LiNiFeV<sub>2</sub>O<sub>8</sub> [P-1, #2], element: Li by r2SCAN → energy above rivals once emptied of Li 46 meV per atom
Cs2CuBeF6 [P21/m] by r2SCAN → largest atomic moment 0.78 μB, magnetisation 0.00 T, lead of parallel spins over the best other order -1 meV per magnetic atom
YAu<sub>6</sub>In [Pmm2, #25] by PBE → bulk modulus 106 GPa
RbMn<sub>2</sub>F<sub>6</sub> [Imma, #74] by r2SCAN+U → theoretical least direct gap 0.34 eV
K2NiIO6 [P1] by r2SCAN+U → density 4.17 g/cm³, energy above competing phases 32 meV/atom
LiMgAs [R-3m, #166] by r2SCAN+rVV10 → volume 20 Å³/atom
Pb3TeO6 [C2/m] by r2SCAN → volume 16 Å³/atom
Sr<sub>2</sub>Co<sub>2</sub>O<sub>5</sub> [Pnma, #62] by a test of r2SCAN+U+rVV10's magnetic order (no splitting calculated) → mean altermagnetic splitting in HSE06 0.000 eV